DFT results

R-niobia, under uniaxial strain of -2% in the [010] direction | PBEsol | static dielectric constant ε0: 21; vs experiment: unstrained Nb2O5 (amorphous): static permittivity = 41.4 (ac value)
Pb3MgS4 in C2/m, no. 12 | r2SCAN | static dielectric constant ε0: 77
MgLu2GeO6 in R3, on the lattice of MgIn2GeO6 | r2SCAN | static dielectric constant ε0: 13
MgZnGeO4 in Imma | r2SCAN+D3(BJ)-ATM | static dielectric constant ε0: 10
ScLiSTe in R-3m | r2SCAN | static dielectric constant ε0: 16
Zn3InAlS6 in R3 | PBEsol | static dielectric constant ε0: 9
Sc3LuN4 in P-43m, no. 215 | PBEsol | static dielectric constant ε0: 13
LuYPAsO8 in I-4m2, no. 119, lattice parameters set to YLuVAsO8 values | r2SCAN | static dielectric constant ε0: 11
ScKO2 in P63/mmc, no. 194 | LDA | static dielectric constant ε0: 15
TiMgTeO6 in P312, no. 149 | PBEsol | static dielectric constant ε0: 17
Ca2Al2O5 (dicalcium aluminate) in Ima2, no. 46 | PBEsol | static dielectric constant ε0: 12
Zr2HfSr2O8 in C2/m, no. 12 | PBEsol | static dielectric constant ε0: 16